First-principles data

[HSE06] Ruddlesden–Popper Nd2O5S2Ti2, Al dopant on a Ti site (Al_Ti) (remark: 4f levels left out): transition level above valence band (0/-1) = 0.00 eV, transition level below conduction band (0/-1) = 2.03 eV
[r2SCAN+U] RbMnF4·H2O (10-1) surface (No. 15), H-terminated, with HO beneath: surface energy = 0.17 J/m2
[r2SCAN with HSE06 band edges] CClLaN2 (No. 11), S dopant on a Cl site (S_Cl), assuming phase equilibrium with the bulk decomposition products: formation energy with Fermi level at valence band top (charge +1) = 1.95 eV, formation energy with Fermi level at valence band top (charge 0) = 2.50 eV, formation energy with Fermi level at valence band top (charge -1) = 3.55 eV
[r2SCAN+rVV10 with HSE06 band edges] MoSSe (No. 164), N dopant on a S site (N_S), at the defect's most favorable μ limit: formation energy with Fermi level in mid gap = 1.30 eV
[r2SCAN] Cd0.5Sr0.5CN2 (R-3m), random alloy: mean nearest neighbour distances (Cd–N) = 2.41 Å, mean nearest neighbour distances (Sr–N) = 2.59 Å
[HSE06] PdSe8Cl2 (Pbca): theoretical layer band gap = 2.41 eV
[r2SCAN+rVV10 with HSE06 band edges] BaPdS2 (No. 63), P dopant on a S site (P_S), at the defect's most favorable μ limit: formation energy with Fermi level at valence band top (charge +1) = 1.60 eV, formation energy with Fermi level at valence band top (charge 0) = 2.15 eV, formation energy with Fermi level at valence band top (charge -1) = 3.28 eV
[r2SCAN] rutile GeO2, pair made of a missing Ge atom and a F dopant on an O site (v_Ge–F_O) (remark: the host may rearrange around F_O–v_Ge(0); F_O–v_Ge can rearrange into a lower defect): metastable transition level above valence band (0/-1) = 0.28 eV
[r2SCAN] AgCr2S4 (Fd-3m), (111) surface, ending in Cr over Ag: work function = 3.64 eV
[r2SCAN] Mg3O4Zn (01-18) surface (No. 166), Mg3O4Zn-terminated, with Mg3O4Zn beneath: surface energy = 1.02 J/m2
[HSE06] As4Ca3In2 (100) surface (No. 58), terminated by half a plane of Ca, with In beneath, from the bulk band edges: electron affinity = 2.81 eV
[r2SCAN] BN (No. 216), interstitial Co (Co_i) diffusion, zinc-blende, neutral charge state, unpaired electrons: 1: migration barrier (in all three dimensions) = 0.86 eV
[r2SCAN] CoGa8Tb2 (100) surface (No. 123), Tb2CoGa3-terminated, with 5 Ga beneath and, on the other side, terminated by 5 Ga, with Tb2CoGa3 beneath: mean surface energy = 1.08 J/m², mean tensile surface stress averaged over directions = 2.0 N/m
[r2SCAN+rVV10] Cu2GeTe3 (010) surface (No. 44), CuTe-terminated, with GeTe beneath: work function = 4.67 eV
[HSE06] GeO8P2Pb (20-1) surface (No. 15), terminated by half a plane of PbO2, with 2 O beneath, from the bulk band edges: ionization energy = 8.69 eV
[r2SCAN] BSc3Sn (No. 221), neutral missing B atom (v_B), B-rich chemical potentials: formation energy = 1.35 eV
[r2SCAN with HSE06 band edges] Al2Mo3O12 (Pbcn), Mn on Mo's site, site 8d at 0.15 0.1 0.38, in the growth that favours it most: formation energy with Fermi level in mid gap = 2.80 eV
[HSE06] ClLaO4S (100) surface (No. 14), O-terminated, with SO beneath, from the bulk band edges: ionization energy = 9.41 eV
[r2SCAN] Ba2Ag(PO4)2 (C2/m), (001) surface, ending in O over O and Ba: moment within spheres of topmost atoms (Ag) = 0.44 μB
[r2SCAN+rVV10] C2H5AgN2O5 (010) surface (No. 14), terminated by 2 O, with H beneath, from the bulk band edges: electron affinity = 3.24 eV
[r2SCAN with HSE06 band edges] N3VZn2 (No. 36), O dopant on a N site (O_N), Wyckoff position 8b (0.15, 0.18, 0.39), chemical potentials fixed by the host's decomposition products (remark: further charges may be stable): formation energy with Fermi level at valence band top (charge +1) = -1.55 eV, formation energy with Fermi level at valence band top (charge 0) = 0.64 eV
[HSE06] Ag2Ga2SSe3 (110) surface (No. 5), Se-terminated, with Ga and Se beneath, from the bulk band edges: electron affinity = 4.53 eV
[r2SCAN+rVV10 with HSE06 band edges] AsBa2Li2Sb (No. 187), K dopant on a Ba site (K_Ba), at the defect's most favorable μ limit: formation energy with Fermi level at valence band top (charge 0) = 0.65 eV, formation energy with Fermi level at valence band top (charge -1) = 0.66 eV
[r2SCAN on a learned potential's paths] CdO (No. 225), interstitial Cd (Cd_i) diffusion, ion charge: 2, path: the easiest: migration barrier = 0.03 eV